First-principles data

r2SCAN+rVV10 gives tetragonal thallium indium diselenide (I4/mcm) an average Bader volume of Tl of 27.8 Å3, an average Bader volume of In of 19.4 Å3 and an average Bader volume of Se of 32.1 Å3.
r2SCAN meta-GGA predicts that MnRh4Zn2Ge (P4/mmm) has an average Bader volume of Mn of 10.2 Å3, an average Bader volume of Rh of 16.2 Å3, an average Bader volume of Zn of 10.4 Å3 and an average Bader volume of Ge of 12.1 Å3.
r2SCAN meta-GGA predicts that PuOsB4 (Cmmm) has an average Bader volume of Pu of 16.2 Å3, an average Bader volume of Os of 14.7 Å3 and an average Bader volume of B of 7.7 Å3.
r2SCAN+U predicts that PbIn2NpBr8 (P2/m) has an average Bader volume of Pb of 26.6 Å3, an average Bader volume of In of 32.3 Å3, an average Bader volume of Np of 19.9 Å3 and an average Bader volume of Br of 42.2 Å3.
r2SCAN meta-GGA predicts that NbMoSi (Pnma) has an average Bader volume of Nb of 14.6 Å3, an average Bader volume of Mo of 16.0 Å3 and an average Bader volume of Si of 15.8 Å3.
r2SCAN+rVV10 gives RbKMgCl4 (I4mm) an average Bader volume of Rb of 27.4 Å3, an average Bader volume of K of 22.4 Å3, an average Bader volume of Mg of 5.3 Å3 and an average Bader volume of Cl of 33.1 Å3.
r2SCAN+U gives Pu(HF2)F2 (Cmcm) an average Bader volume of Pu of 17.3 Å3, an average Bader volume of H of 0.9 Å3 and an average Bader volume of F of 15.0 Å3.
r2SCAN+rVV10 predicts that NaTcCl5 (C2/c) has an average Bader volume of Na of 10.2 Å3, an average Bader volume of Tc of 12.5 Å3 and an average Bader volume of Cl of 28.9 Å3.
r2SCAN+rVV10 gives Ba3AcInS6 (R-3c) an average Bader volume of Ba of 26.6 Å3, an average Bader volume of In of 14.9 Å3, an average Bader volume of Ac of 25.7 Å3 and an average Bader volume of S of 31.1 Å3.
r2SCAN meta-GGA predicts that Ag3VS4 (Pmn21) has an average Bader volume of Ag of 21.3 Å3, an average Bader volume of V of 10.0 Å3 and an average Bader volume of S of 25.7 Å3.
r2SCAN+rVV10 predicts that barium zirconium selenide (C2221) has an average Bader volume of Ba of 28.9 Å3, an average Bader volume of Zr of 13.1 Å3 and an average Bader volume of Se of 33.1 Å3.
r2SCAN meta-GGA predicts that Zr4CuC2 (Cmcm) has an average Bader volume of Zr of 14.7 Å3, an average Bader volume of Cu of 23.1 Å3 and an average Bader volume of C of 15.4 Å3.
r2SCAN meta-GGA predicts that Mg2Ni3Ga2 (R-3m) has an average Bader volume of Mg of 5.4 Å3, an average Bader volume of Ni of 18.0 Å3 and an average Bader volume of Ga of 16.8 Å3.
r2SCAN meta-GGA gives dinickel germanide (P21/m) an average Bader volume of Ni of 11.2 Å3 and an average Bader volume of Ge of 13.5 Å3.
r2SCAN meta-GGA gives filled skutterudite NaFe4Sb12 an average Bader volume of Na of 9.9 Å3, an average Bader volume of Fe of 13.6 Å3 and an average Bader volume of Sb of 27.3 Å3.
r2SCAN meta-GGA gives Pd2SnTe (P-6m2) an average Bader volume of Pd of 18.8 Å3, an average Bader volume of Sn of 20.4 Å3 and an average Bader volume of Te of 25.8 Å3.
r2SCAN+rVV10 predicts that Ba2Sb3 (Immm) has an average Bader volume of Ba of 29.3 Å3 and an average Bader volume of Sb of 40.0 Å3.
r2SCAN meta-GGA gives MnFePt6 (P4/mmm) an average Bader volume of Mn of 9.6 Å3, an average Bader volume of Fe of 9.5 Å3 and an average Bader volume of Pt of 16.6 Å3.
r2SCAN+rVV10 predicts that BaNiSi (P4/nmm) has an average Bader volume of Ba of 40.0 Å3, an average Bader volume of Ni of 15.0 Å3 and an average Bader volume of Si of 24.5 Å3.
r2SCAN meta-GGA gives Hf2Au6Zn (C2/m) an average Bader volume of Hf of 12.8 Å3, an average Bader volume of Au of 20.5 Å3 and an average Bader volume of Zn of 12.4 Å3.
r2SCAN+rVV10 predicts that AuSe4S2Cl2 (P-1) has an average Bader volume of Au of 22.5 Å3, an average Bader volume of Se of 24.3 Å3, an average Bader volume of S of 27.1 Å3 and an average Bader volume of Cl of 28.2 Å3.
r2SCAN meta-GGA gives Pd8InTe2 (C2/m) an average Bader volume of Pd of 16.6 Å3, an average Bader volume of In of 14.9 Å3 and an average Bader volume of Te of 20.4 Å3.
r2SCAN+rVV10 predicts that La4RhPTe2 (P2/m) has an average Bader volume of La of 23.5 Å3, an average Bader volume of Rh of 33.1 Å3, an average Bader volume of P of 32.8 Å3 and an average Bader volume of Te of 42.0 Å3.
r2SCAN+rVV10 gives Cs2CuNbSe4 (Fddd) an average Bader volume of Cs of 38.9 Å3, an average Bader volume of Cu of 15.0 Å3, an average Bader volume of Nb of 15.4 Å3 and an average Bader volume of Se of 38.8 Å3.